Simulation summary

Within r2SCAN, from the optical spectrum, La3SCl3 (Pm-3m) is found to have a conduction-electron plasma energy of 4.85 eV.

Pt5Cu2Sn (P4/mmm) was studied in r2SCAN, from the optical spectrum, where its conduction-electron plasma energy equals 5.01 eV.

Sm2RhCu (P21/m) was studied in r2SCAN, from the optical spectrum, where its conduction-electron plasma energy equals 4.05 eV.

Within r2SCAN, from the optical spectrum, Sc5Sb4S (I4/m) is found to have a conduction-electron plasma energy of 3.11 eV.

Within r2SCAN, from the optical spectrum, Zr3C2S (P63/mmc) is found to have a conduction-electron plasma energy of 3.15 eV.

Within r2SCAN, from the optical spectrum, Ti3InN (Pm-3m) is found to have a conduction-electron plasma energy of 0.96 eV.

Within r2SCAN, from the optical spectrum, La2Te (R-3m) is found to have a conduction-electron plasma energy of 1.39 eV.

Within r2SCAN, from the optical spectrum, eta-Zr3V3N is found to have a conduction-electron plasma energy of 1.42 eV.

Within r2SCAN, from the optical spectrum, Ru3Sn7 (Im-3m) is found to have a conduction-electron plasma energy of 2.79 eV.

Within r2SCAN, from the optical spectrum, La5Ni2Cu5 (C2/m) is found to have a conduction-electron plasma energy of 2.97 eV.

ZrPd2 (I4/mmm) was studied in r2SCAN+rVV10, from the optical spectrum, where its conduction-electron plasma energy equals 4.56 eV.

Ti3CSe (Cmcm) was studied in r2SCAN, from the optical spectrum, where its conduction-electron plasma energy equals 2.47 eV.

Within r2SCAN, from the optical spectrum, Y4SbSe3 (I4/mmm) is found to have a conduction-electron plasma energy of 5.25 eV.

Within r2SCAN, from the optical spectrum, ZrRhCu (P4/nmm) is found to have a conduction-electron plasma energy of 4.87 eV.

La3Ni2Ga3 (Cmcm) was studied in r2SCAN, from the optical spectrum, where its conduction-electron plasma energy equals 3.10 eV.

Within r2SCAN+rVV10, from the optical spectrum, Zr4Al2S (C2/m) is found to have a conduction-electron plasma energy of 3.49 eV.

Hf5Si3N (P63/mcm) was studied in r2SCAN, from the optical spectrum, where its conduction-electron plasma energy equals 2.85 eV.

Within r2SCAN, from the optical spectrum, orthorhombic CrB is found to have a conduction-electron plasma energy of 3.57 eV.

Fe2Co3Al (P-3m1) was studied in r2SCAN, from the optical spectrum, where its conduction-electron plasma energy equals 5.61 eV.

Within r2SCAN, from the optical spectrum, Sc3NiC4 (Immm) is found to have a conduction-electron plasma energy of 2.65 eV.

RbRhBi3 (I4mm) was studied in r2SCAN+rVV10, from the optical spectrum, where its conduction-electron plasma energy equals 3.99 eV.

Within PBEsol, from the optical spectrum, Y4Pd3Al16 (P4/mmm) (wavelength: 633, thickness: 10) is found to have a conduction-electron plasma energy of 3.07 eV.

Within r2SCAN, from the optical spectrum, BaLa2O2 (I4/mmm) is found to have a conduction-electron plasma energy of 1.93 eV.

Within r2SCAN, from the optical spectrum, CoGa4 (R-3m) is found to have a conduction-electron plasma energy of 6.07 eV.